Computed values

## ordered Hf0.5Zr0.5O2 [#7], nearest-neighbor Sr_Hf–N_O pair, polar orthorhombic phase, Hf and Zr in alternate (001) planes, charge -1, at a 4-fold site of O, C1 symmetry, atom: the defect's N, with 1 O, 2 Zr, 1 Hf and 1 Sr as neighbours
r2SCAN meta-GGA results
on-site force constant (stiffest axis, with all other atoms held): 25.7 eV/Å²
on-site force constant (middle axis, with all other atoms held): 19.6 eV/Å²
on-site force constant (softest axis, with all other atoms held): 9.88 eV/Å²

## 4H-SiC [P63mc], F on C's site next to a vacancy of Si, 4H polytype, charge 0, C1 but nearly Cs symmetry, atom: the defect's F, with 3 Si as neighbours
r2SCAN meta-GGA results
on-site force constant (stiffest axis, with all other atoms held): 6.24 eV/Å²
on-site force constant (middle axis, with all other atoms held): 3.80 eV/Å²
on-site force constant (softest axis, with all other atoms held): 3.65 eV/Å²

## anatase TiO2 [I41/amd], Al on Ti's site next to N on O's site, charge +1, C1 but nearly Cs symmetry, atom: the defect's Al, with 4 O and 1 N as neighbours
r2SCAN meta-GGA results
on-site force constant (stiffest axis, with all other atoms held): 32.4 eV/Å²
on-site force constant (middle axis, with all other atoms held): 22.4 eV/Å²
on-site force constant (softest axis, with all other atoms held): 15.4 eV/Å²

## B1 MgO, nearest-neighbor H_i–Ti_Mg pair, charge -1, C3v symmetry, atom: the defect's H, with 1 Ti, 3 Mg and 4 O as neighbours
r2SCAN meta-GGA results
on-site force constant (stiffest axis, with all other atoms held): 14.2 eV/Å²
on-site force constant (middle axis, with all other atoms held): 9.45 eV/Å²
on-site force constant (softest axis, with all other atoms held): 9.44 eV/Å²
harmonic zero-point energy with H less that with D: 92 meV

## sapphire (Al2O3), nearest-neighbor N_O–C_O pair, charge 0, C1 symmetry, atom: the defect's N, with 1 C and 3 Al as neighbours
r2SCAN meta-GGA results
on-site force constant (stiffest axis, with all other atoms held): 29.3 eV/Å²
on-site force constant (middle axis, with all other atoms held): 23.5 eV/Å²
on-site force constant (softest axis, with all other atoms held): 15.0 eV/Å²